First-principles data

## Cr4Co3LuO12 (110) surface (Im-3, no. 204)
r2SCAN results
remark: may be polar
surface energy: 1.62 J/m2